Simulation summary

bare Pt(111), surface Pt atom (bonded to H and 9 Pt; level with the adsorbate-free surface's top heavy atom; one of 4 alike) beside reacted SiH2Cl2 (split into Cl2Si (on Pt) and 2 × H (on Pt)), coverage 0.94 per nm² | r2SCAN+rVV10 (remark: other products may be lower) | d_Pt-H 1.86 angstrom | minimum bond distance r$_{min}$(Pt–Pt) 2.73 angstrom | length of the longest platinum–platinum bond 2.86 angstrom